| crystal | case | functional | remark | result |
|---|---|---|---|---|
| dried amorphous SiO2 surface with strained, exposed Si and a free OH density of 1.4 nm⁻² | surface O atom (bonded to H and Si; donating an H bond to O; 2.5 Å below the adsorbate-free surface's top heavy atom) beside reacted EtCOOH (split into C3H5O2 (on Si) and H (on O)), coverage = 0.69/nm2 | HSE06 ΔSCF on r²SCAN+rVV10 geometries | its lab check passed, but had no case like this; one small patch, and a learned potential made the glass; the surface is metastable, as it has a lower form; other products may be lower | core-level O 1s binding energy (from the vacuum level of the adsorbate-free surface, calibrated to one measured line) 537.81 eV; core-level O 1s binding-energy shift (relative to the substrate's own line) -0.35 eV |
| NH2O⁻-induced splitting of the Si–N bond of the water-solvated silicon nitride cluster SiF3-N(SiH3)2 | 3 extra explicit H2O, [etchant] = 1 M, associative pathway | PBE0-D3(BJ)/SMD//B3LYP-D4 | this method missed its lab check; the change with temperature is unreliable; rough, as its top isn't a saddle; ωB97M-V's Si-N barriers are far below those from measured etch rates | log10 of the Eyring rate per bond in s⁻¹ (80 °C, 1 mol/L of etchant) -30.6 |